Calculated properties

Q: What does GGA-PBEsol give for a MgCdZnTe₃(101̄0) slab (space group P6₃mc, #186) (3.9 Å thick film)?
A: The mean distance to the closest neighbouring atom is 2.654 angstrom, the separation of the film's two opposite outermost atomic planes is 2.094 angstrom and the minimum distance between any two atoms is 2.563 angstrom.

Q: What does GGA-PBEsol give for a CdPb(112̄0) slab (space group R3̄m, #166) (10.1 Å thick film)?
A: The mean distance to the closest neighbouring atom is 3.045 angstrom, the separation of the film's two opposite outermost atomic planes is 8.650 angstrom and the minimum distance between any two atoms is 2.987 angstrom.

Q: What does GGA-PBE give for a slab cut parallel to the (100) plane of IrCo₂Ni (approximately 10 Å in thickness, {100}-oriented in the parent tetragonal frame, platinum in place of the outermost cobalt)?
A: The mean distance to the closest neighbouring atom is 2.503 angstrom, the distance between the outermost atomic planes is 9.018 angstrom and the minimum distance d_min from a substitution site to any atom in the rest of the slab is 2.546 angstrom.

Q: What does PBE+D3(BJ) give for a sheet of Sb2STe2 (space group R3m) (2 layers)?
A: The mean distance to the closest neighbouring atom is 2.899 angstrom, the distance between the outermost atomic planes is 16.83 angstrom and the avg. interlayer spacing is 9.694 angstrom.

Task: estimate the PBE+D3(BJ) result for a nanosheet of CdCl₂ (cadmium dichloride) (space group R3̄m, #166) (3-layer stack).
Answer: mean distance to the closest neighbouring atom 2.656 angstrom, distance between the outermost atomic planes 14.69 angstrom and avg. interlayer spacing 5.888 angstrom

Task: estimate the GGA-PBEsol result for the (010) surface of WTa2 (space group Fmmm) (9.2 Å film).
Answer: mean distance to the closest neighbouring atom 2.730 angstrom, separation of the film's two opposite outermost atomic planes 6.869 angstrom and minimum distance between any two atoms 2.701 angstrom

Q: What does PBE+D3(BJ) give for a nanosheet of SbVN₂Cl₂ (space group R3m, #160) (2-layer stack)?
A: The mean distance to the closest neighbouring atom is 2.242 angstrom, the distance between the outermost atomic planes is 15.44 angstrom and the avg. interlayer spacing is 9.197 angstrom.

Q: What does GGA-PBE give for the (001) surface of IrCoSi2 (space group P21) (4.6 Å film)?
A: The mean distance to the closest neighbouring atom is 2.331 angstrom, the separation of the film's two opposite outermost atomic planes is 2.872 angstrom and the minimum distance between any two atoms is 2.285 angstrom.

Task: estimate the GGA-PBEsol result for the (100) surface of R-Nb2O5 (space group C2/m) (19.3 Å film).
Answer: mean distance to the closest neighbouring atom 1.864 angstrom, separation of the film's two opposite outermost atomic planes 17.41 angstrom and minimum distance between any two atoms 1.790 angstrom

Q: What does r²SCAN give for a CaBi₂(001) slab (space group Cmcm, #63) (11.3 Å thick film)?
A: The mean distance to the closest neighbouring atom is 3.203 angstrom, the separation of the film's two opposite outermost atomic planes is 9.317 angstrom and the minimum distance between any two atoms is 2.986 angstrom.

Task: estimate the GGA-PBEsol result for an alpha-cristobalite silicon(IV) oxide(100) slab (10.1 Å thick film).
Answer: mean distance to the closest neighbouring atom 1.583 angstrom, separation of the film's two opposite outermost atomic planes 9.252 angstrom and minimum distance between any two atoms 1.531 angstrom

Task: estimate the GGA-PBEsol result for a slab cut parallel to the (101̄0) plane of ScAgGe (around 8 Å in thickness, indices relative to the ordered structure's axes, outermost Ag exchanged for Cd).
Answer: mean distance to the closest neighbouring atom 2.694 angstrom, distance between the outermost atomic planes 6.462 angstrom and minimum distance d_min from a substitution site to any atom in the rest of the slab 2.723 angstrom